First-principles data

Calculations on the (110) surface of NiCuZnAl (space group P4mm) (6.1 Å film) with r²SCAN yield a work function of 4.8 eV. With HSE12s, we obtain for a film with its surfaces parallel to the (0001) planes of Ti3Mo2 (about 9 Å thick ({111} on the underlying cubic axes), with Mn for the outermost Ti) a work function of 4.7 eV. Calculations on a (110)-oriented Nb8In surface (space group #139) (6.9 Å film) with HSE yield a work function of 4.5 eV. Calculations on a (110)-oriented WAu surface (space group #221) (4.5 Å film) with optB88-vdW yield a work function of 5.0 eV. Calculations on a (110)-oriented Fe3Ge surface (space group #225) (4.0 Å film) with r²SCAN yield a work function of 4.5 eV. With LDA, we obtain for a (001)-oriented Zr3CoGe2 surface (space group #62) (10.4 Å film) a work function of 4.3 eV. With r²SCAN, we obtain for a (100)-oriented BaVN3 surface (space group #63) (8.5 Å film) (remark: doubtful: the cells may differ in a second way, such as a distortion that only some of them made, so their differences needn't come from the stated change) a work function of 3.7 eV. Calculations on a (10-10)-oriented Ti5Ni7 surface (space group #164) (12.4 Å film) with HISS yield a work function of 4.0 eV. Calculations on a (001)-oriented Mo3IrPt2 surface (space group #10) (13.3 Å film) with HSE yield a work function of 5.1 eV. With HSE, we obtain for a (100)-oriented SrPtAuAl5 surface (space group #44) (6.2 Å film) a work function of 4.0 eV. Calculations on the (001) surface of LaIn3Bi2 (space group C2/c) (18.4 Å film) with GGA-PBEsol yield a work function of 3.9 eV. With LDA, we obtain for a (100)-oriented BaCuSn surface (space group #129) (7.0 Å film) a work function of 2.4 eV. Calculations on a (100)-oriented Fe5O8 surface (space group #12) (14.3 Å film) with GGA-PBEsol yield a work function of 4.3 eV. Calculations on a (110)-oriented Ti2WRu surface (space group #123) (10.9 Å film) with GGA-PBEsol yield a work function of 4.5 eV. With optPBE-vdW, we obtain for a Te_Cl center in a sheet of RuTlOCl4 (1 in 16) (remark: doubtful) a work function of 6.4 eV. Calculations on a (10-10)-oriented TiNbSi surface (space group #189) (5.9 Å film) with r2SCAN+D3(BJ) yield a work function of 3.9 eV. Calculations on a film with its surfaces parallel to the (001) planes of MnSi2 (about 15 Å thick, with Ge for the outermost Si) with HSEsol (remark: doubtful) yield a work function of 4.7 eV. With GGA-PBEsol, we obtain for a (110)-oriented CoNiCu surface (space group #99) (3.5 Å film) a work function of 4.9 eV. With HSE, we obtain for a (100)-oriented Ga3AlBAs5 surface (space group #44) (5.8 Å film) (remark: doubtful: the k-mesh, or the interpolation on it, may be too coarse) a work function of 5.1 eV. With GAM, we obtain for a (110)-oriented Rh3Pd surface (space group #123) (7.6 Å film) a work function of 4.9 eV. Calculations on O substituting for F (site 1 of 2) in a sheet of PdTaF6 (1 in 24) with r²SCAN yield a work function of 6.2 eV. Calculations on a (11-20)-oriented Sn3P4 surface (space group #166) (6.1 Å film) with GGA-PBEsol yield a work function of 4.4 eV. With r²SCAN, we obtain for a (001)-oriented Ag2PO4 surface (space group #70) (5.9 Å film) a work function of 7.3 eV. Calculations on the (110) surface of BaY2Ag3 (space group P4/mmm) (7.9 Å film) with LDA yield a work function of 2.3 eV. With LDA, we obtain for a (001)-oriented anticotunnite Mg2Si surface (4.0 Å film) a work function of 3.1 eV. Calculations on a (11-20)-oriented BaAu6Ge surface (space group #166) (10.2 Å film) with WC yield a work function of 4.3 eV. Calculations on the (100) surface of TiV5 (space group Cmmm) (4.3 Å film) with r2SCAN+D3(BJ)-ATM yield a work function of 4.4 eV. With GGA-PBEsol, we obtain for a (0001) film of Ru2Co5 (about 14 Å thick ({111} on the underlying cubic axes), with Cu for the outermost Ru) a work function of 4.9 eV. Calculations on a (10-10)-oriented ZrPdSi surface (space group #189) (5.7 Å film) with r²SCAN yield a work function of 3.3 eV. With r2SCAN+D3(BJ)-ATM, we obtain for a (110)-oriented YScAuAg surface (space group #216) (7.4 Å film) a work function of 3.4 eV. Calculations on a (110)-oriented HfMoSi4 surface (space group #123) (4.5 Å film) with GGA-PBEsol yield a work function of 4.2 eV. In experiments on V2O3 (R-3c), the work function is 4.9 eV (photoemission spectroscopy). With TASK, we obtain for a (100)-oriented V2O3 surface (space group #12) (9.9 Å film) a work function of 4.6 eV.